## MgGa2SnN4 (Fmm2)
PBEsol results
median energy of optical excitations: 6.282 eV